the product complex of the gas-phase ligand exchange Ta((CH3)3CN)(N(CH3)2)3 + SiH(CH3)3 → TaH((CH3)3CN)(N(CH3)2)2 + Si(CH3)3(N(CH3)2) (total electron spin 0) was studied in r2SCAN-D4//ωB97X-D3(BJ) (remark: not checked against measurements), where its enthalpy minus the summed enthalpies of the isolated reactants, all at 298 K equals 6.3 kJ/mol.
Within PBE0-D3(BJ)//ωB97X-D3(BJ), the pre-reaction complex of the gas-phase protolysis TiBr4 + CH3CH2OH → Ti(CH3CH2O)Br3 + HBr (total electron spin 0) (remark: not checked against measurements) is found to have an enthalpy minus the summed enthalpies of the isolated reactants, all at 298 K of -47.2 kJ/mol.
Within ωB97M-V//ωB97X-D3(BJ), the pre-reaction complex for the gas-phase abstraction reaction W(CH3)6 + NH2 → W(CH2)(CH3)5 + NH3 (S = 1/2) (remark: not checked against measurements) is found to have an enthalpy minus the summed enthalpies of the isolated reactants, all at 298 K of -75.7 kJ/mol.
Within ωB97M-V//ωB97X-D3(BJ), the pre-reaction complex of the gas-phase protolysis InF3 + CH3SH → In(CH3S)F2 + HF (total electron spin 0) (remark: not checked against measurements) is found to have an enthalpy minus the summed enthalpies of the isolated reactants, all at 298 K of -103.8 kJ/mol.
the entrance-channel complex of the gas-phase Al(C2H5)3 + O → Al(C2H4)(C2H5)2 + OH abstraction (triplet spin state) was studied in PW6B95-D3(BJ)//ωB97X-D3(BJ) (remark: not checked against measurements), where its enthalpy minus the summed enthalpies of the isolated reactants, all at 298 K equals -207.6 kJ/mol.
an intermediate in the gas-phase formation of Rh(C2H5)3 and Zn(C2H5)Cl from Rh(C2H5)2Cl and Zn(C2H5)2 via ligand exchange (singlet spin state, has both the bonds the reaction breaks and those it forms, lies off the path) was studied in ωB97M-V//ωB97X-D3(BJ) (remark: not checked against measurements), where its enthalpy minus the summed enthalpies of the isolated reactants, all at 298 K equals -81.5 kJ/mol.
Within PBE0-D3(BJ)//ωB97X-D3(BJ), the reactant complex of the gas-phase abstraction Sc(MeCp)3 + CH3 → Sc(cyclo[C(CH2)CHCHCHCH])(MeCp)2 + CH4 (doublet) (remark: not checked against measurements) is found to have an enthalpy minus the summed enthalpies of the isolated reactants, all at 298 K of -10.7 kJ/mol.
Within PBE0-D3(BJ)//ωB97X-D3(BJ), the gas-phase complex formed between IrCl(CO)3 and (CH3)3CNH2 before protolysis releases HCl and leaves Ir((CH3)3CNH)(CO)3 (total electron spin 0) (remark: not checked against measurements) is found to have an enthalpy minus the summed enthalpies of the isolated reactants, all at 298 K of -41.4 kJ/mol.